Simulation summary

Calculations on Ge_Si–B_Si in alpha-quartz silica (P3221) (charge -1, atom: O with 1 B at 1.49 Å and 1 Ge at 1.71 Å, 1.5 Å from the defect) with r²SCAN ΔSCF (remark: such values missed their lab check) yield an O 1s BE shift vs. pristine crystal of -2.15 eV, an initial-state contribution to the O 1s core-level shift relative to the perfect crystal of -1.59 eV and a final-state term of the O 1s CLS (referenced to the defect-free bulk) of -0.56 eV.